Simulation summary

SiO2/Si(001) interface, added F atom (bonded to 1 Si at 1.57 Å; 3.9 Å into the amorphous SiO2 from the interface) at an O dangling bond (backed by one Si) with F in place of the O (charge 0; 3.9 Å into the amorphous SiO2 from the interface) in a stack by HSE06 (remark: one small model of the interface) -> IAO atomic charge of fluorine in the electronic ground state -0.54 e